[HSE] Ga3AlPSb3 (space group Cm), +1% biaxial strain in the (010) plane: calculated electronic band gap = 0.7 eV
[r2SCAN0] Ge2STe (space group Cm), -0.5% biaxial strain in the (001) plane: calculated electronic band gap = 1.4 eV
[LDA] monoclinic WO3 (space group P2_1/c), -2% uniaxial strain parallel to [100]: calculated electronic band gap = 1.8 eV; vs experiment: unstrained WO3 (P21/c): band gap 2.7 eV (indirect)
[B1WC] BiSbSTeSe (space group Cm), +1% biaxial strain in the (100) plane: calculated electronic band gap = 0.7 eV
[HSE] CuAl2-type NiTa2, under biaxial strain of +1% in the (100) plane: calculated electronic band gap = 0.0 eV; vs experiment: unstrained NiTa2 (C16, I4/mcm): band gap 0 eV (a metal, no gap)
[HSE06+D3(BJ)] ZrHfSe2Te2 (space group P-3m1), under biaxial strain of +1% in the (0001) plane: calculated electronic band gap = 0.0 eV
[DSH] Al3InP2Sb2 (space group Cm), shear strain of +0.75% between the [010] and [001] directions: calculated electronic band gap = 1.4 eV
[HSE12s] Al6AsP3Sb2 (space group P1): calculated electronic band gap = 1.3 eV
[HSE06@PBE] Al2InPAs2 (space group I-4m2), cell parameters taken from GaAl2PAs2: calculated electronic band gap = 1.9 eV
[HSE] NbMg3SbO8 (space group R3m): calculated electronic band gap = 3.8 eV
[rVV10] ordered SrS0.2Se0.8 (space group I4/mmm): calculated electronic band gap = 2.1 eV
[B3LYP] Al2ZnTe4 (space group P-42m): calculated electronic band gap = 2.7 eV
[r2SCAN+SOC] Ir2Nb2Sr (space group I4/mmm): calculated electronic band gap = 0.0 eV
[DD-PBE0] WCdBa2O6 (space group I4/m), at a pressure of 6 GPa: calculated electronic band gap = 5.1 eV
[MVS] IrAgCu2 (space group P4/mmm), at 5 GPa: calculated electronic band gap = 0.0 eV
[HSE12s] Zn2Mg3Se2Te3 (space group Imm2), cell parameters taken from Cd3Zn2Se2Te3: calculated electronic band gap = 2.5 eV